Simulation summary

| Formula | Case | Theory | Remark | ⁷¹Ga QCC (C_Q) [MHz] | Quadrupolar asymmetry parameter ηQ |
|---|---|---|---|---|---|
| low-density a-InGaZnO4 (ρ = 4.75 g/cm³) | Ga atom (bonded to 4 O; 2.78 Å from the defect) at interstitial H (charge -1; as a hydroxyl; nearest metals Zn at 2.6 Å, Zn at 2.6 Å, In at 2.7 Å, Ga at 2.8 Å and Ga at 3.1 Å) | r2SCAN | such values missed their lab check; a learned potential made the glass; metals trap two of the electrons, and in HSE06 such forms are almost never as stable as charge +1 | 13.1 | 0.56 |